Simulation summary

| Crystal | Space group | Case | Method | Remark | Result | expt. |
|---|---|---|---|---|---|---|
| Cd2ZnSeTe2 | P3m1 | (11-20) surface, 6.6 Å film | WC | - | ionization potential (IP) 5.30 eV | - |
| NbW2MoSe8 | Pmm2 | neutral Mo interstitial, 24-atom cell | GFN1-xTB (tight binding) | - | average DOS within approximately ±0.4 eV of the Fermi level 0.418 states/eV per atom | - |
| WMoN2 | P3m1 | (11-20) surface, 4.4 Å film | PBE | doubtful: it includes the strain energy of another functional's geometry | specific surface energy 1.38 J/m2 | - |
| Zr6CN3 | R3 | S_N center (site 3 of 3), 1 in 9 | RPBE | doubtful: it includes the strain energy of another functional's geometry | substitution energy E_sub 0.73 eV | - |
| ordered Ge0.2Si0.8 | Cm | Sb_Si center (site 1 of 8), 1 in 24 | GFN1-xTB (tight binding) | - | calculated largest E_g near the Fermi energy 0.380 eV; calculated energy gap between occupied and unoccupied states 0.000 eV | Ge0.2Si0.8 (alloy, amorphous): optical gap = 1.62 eV (film, hydrogenated (a-Si1-xGex:H), glow discharge) |
| Mg | R-3m | - | PBE | - | average DOS within approximately ±0.2 eV of the Fermi level 0.394 states/eV per atom | - |
| Cd3HgSTe2Se | Cm | - | r²SCAN+D3(BJ)-ATM | - | calculated largest E_g near the Fermi energy 0.542 eV; calculated energy gap between occupied and unoccupied states 0.542 eV | - |
| NiMoP2 | P63/mmc | (10-10) face, 14.5 Å film | r2SCAN | doubtful: it includes the strain energy of another functional's geometry | specific surface energy 1.80 J/m2 | - |